{"formula": "orthorhombic Hf0.5Zr0.5O2(100) on amorphous SiO2", "case": "Hf atom (bonded to 6 O at 2.07 to 2.32 Å; 1.9 Å from the defect's centre; 1.4 Å into the orthorhombic Hf0.5Zr0.5O2 from the interface) at an O vacancy (charge 0; 0.4 Å into the orthorhombic Hf0.5Zr0.5O2 from the interface) in a stack", "xc": "HSE06", "remark": "one small model of the interface; the alloy is an ordered stand-in", "IAO atomic charge of hafnium in the electronic ground state [e]": 1.27}
{"formula": "HfO₂-covered GaAs(110)", "case": "Hf atom (bonded to 7 O at 2.06 to 2.27 Å; 5.2 Å into the amorphous HfO2 from the interface) in a stack", "xc": "HSE06", "remark": "one small model of the interface", "IAO atomic charge of hafnium in the electronic ground state [e]": 1.54}
{"formula": "a-HfO₂/a-In₂O₃ stack", "case": "Hf atom (bonded to 7 O at 2.10 to 2.23 Å; 6.0 Å into the amorphous HfO2 from the interface) in a stack", "xc": "HSE06", "remark": "one small model of the interface", "IAO atomic charge of hafnium in the electronic ground state [e]": 1.54}
{"formula": "m-HfO₂(001)/a-SiO₂ heterostructure", "case": "Hf atom (bonded to 7 O at 2.04 to 2.26 Å; 6.3 Å into the monoclinic HfO2 from the interface) in a stack", "xc": "HSE06", "remark": "one small model of the interface", "IAO atomic charge of hafnium in the electronic ground state [e]": 1.55}